Simulation summary

Formula & Space group & Case & Method & Remark & Result \\
\hline
chalcopyrite ZnSiAs2 & I-42d & -3% biaxial strain in the (100) plane & PBEsol & without LO-TO splitting & top optical phonon 409 cm⁻¹ \\
MnFeNi2 & Pmmm & +0.75% biaxial strain in the (010) plane & PBEsol & - & net moment 0.00 μB per atom \\
In$_2$Te$_5$ & I4/m & - & rev-vdW-DF2 & without LO-TO splitting & top optical phonon 181 cm⁻¹ \\
Al$_2$GaScO$_6$ & P$\bar{3}$m1 & - & PBEsol & - & energy of formation -2.89 eV per atom \\
Ca2TiMnO6 & Fm-3m & on the lattice of Sr2TiMnO6 & r2SCAN & - & largest spin moment on one atom 2.731 μB \\
Fe2CoAg & Pmmm & - & PET-OMat-S (machine-learned potential) & - & energy of formation 0.23 eV per atom \\
Ti$_4$CN$_3$ & R$\bar{3}$m & (0001) plane strained biaxially by +0.75% & PBEsol & - & lattice constant a 3.012 Å; lattice constant c 29.17 Å; density 5.336 g/cm³; mean distance to the nearest neighbour 2.116 Å; shortest distance from Ti to its first shell of neighbours 2.111 Å; longest distance from Ti to its first shell of neighbours 2.141 Å \\
cubic perovskite HfCaO$_3$ & - & at a pressure of 12 GPa & r2SCAN & - & calculated band gap 4.39 eV \\
IrRhAl2 & P4/mmm & +1% biaxial strain in the (001) plane & r2SCAN & without LO-TO splitting & top optical phonon 424 cm⁻¹ \\
Ni$_2$Sc$_2$N$_3$Cl$_3$ & P$\bar{6}$m2 & - & PBE & doubtful & density of states within about 0.2 eV of the Fermi level 0.325 states/eV per atom; spin polarisation near the Fermi level 0.56 % \\
Zn$_6$CN$_2$Te & Pmn2$_1$ & (100) plane strained biaxially by +3.6% & PET-MAD-S 1.6 (machine-learned potential) & - & energy relative to the unstrained cell 11.44 meV/atom; mean in-plane stress, positive in tension 2.760 GPa \\
ordered In$_{0.4}$Ga$_{0.6}$Sb & I$\bar{4}$m2 & (001) plane strained biaxially by +1.6% & vdW-DF-cx & - & volume 32.4 Å³ per atom \\